Formula  Symmetry  System  Theory  Remark  Result
LaRhGa  #194  -  r2SCAN+D3(BJ)+SOC  -  density of electronic states g(E) within roughly 0.4 eV on either side of the Fermi level 0.694 states/eV per atom
Ca$_2$Cu$_3$ZnGa$_4$  #115  substitutional Ge on the Ga site (GeGa) (site 3 of 3), 1/16 substitution  r2SCAN meta-GGA  doubtful: the cells may differ in a second way, such as a distortion that only some of them made, so their differences needn't come from the stated change  density of electronic states g(E) within roughly 0.4 eV on either side of the Fermi level 0.376 states/eV per atom
Cu2HgGeSe2Te2  Fmm2  neutral Ge vacancy, 32-atom cell  DFT (PBEsol)  -  density of electronic states g(E) within roughly 0.4 eV on either side of the Fermi level 0.454 states/eV per atom
PuRuB$_4$  #65  substitutional Sc on the Pu site (ScPu), 1/4 substitution  HSE06 hybrid DFT  not the ground state  density of electronic states g(E) within roughly 0.4 eV on either side of the Fermi level 0.122 states/eV per atom; spin polarization near E$_F$ 10.98 %; total spin magnetic moment of the cell 15 μ_B; maximum site-projected spin moment 4.368 μ_B